crystal  space group  case  functional  remark  result
Ag5In3  P3m1  neutral Ag vacancy (site 4 of 5), 32-atom cell, Ag-rich  GGA-PBEsol  -  defect formation energy 0.67 eV
alpha-cristobalite GeO2  P41212  neutral O interstitial, 24-atom cell, O-rich  r2SCAN+D3(BJ)  -  defect formation energy 1.85 eV
Cu<sub>3</sub>SbTe<sub>4</sub>  I-42m  (100)-oriented surface, film thickness 12.1 Å  HISS  doubtful: it includes the strain energy of another functional's geometry  specific surface energy 0.53 J m-2
Mo<sub>2</sub>N<sub>3</sub>  Cm  neutral N self-interstitial, N-rich case, periodic cell with 30 atoms  GGA-PBEsol  -  defect formation energy 3.45 eV
Ti<sub>3</sub>Se  Pm-3n  -  MS2  doubtful: it includes the strain energy of another functional's geometry  E<sub>f</sub> -0.38 eV atom⁻¹
orthorhombic SrZrO<sub>3</sub>  Pnma  Bi-on-Sr substitution, 1 of 8 replaced  PBE0  -  theoretical widest band gap in the vicinity of the Fermi level 3.023 eV; theoretical gap between the highest occupied and lowest unoccupied levels 2.479 eV; total magnetic moment per cell 1 μ_B
AgIn3As2Te2  P-4m2  -  B1WC  -  theoretical widest band gap in the vicinity of the Fermi level 0.418 eV; theoretical gap between the highest occupied and lowest unoccupied levels 0.418 eV
Cr<sub>4</sub>AuGaC<sub>2</sub>  P-6m2  (11-20)-oriented surface, film thickness 5.7 Å  HSE06 hybrid DFT  doubtful  work function Φ 4.35 eV